First-principles data

clean InAs(110), neutral O atom on As's site, 1.57 nm² cell
functional: r2SCAN+rVV10
mean length of the O atom's bonds to the host (in the top atomic layer): 2.16 Å
mean length of the O atom's bonds to the host (in the second atomic layer): 2.29 Å
mean length of the O atom's bonds to the host (in the third atomic layer): 2.30 Å
mean length of the O atom's bonds to the host (in the fourth atomic layer): 2.30 Å
mean length of the O atom's bonds to the host (in the sixth atomic layer): 2.30 Å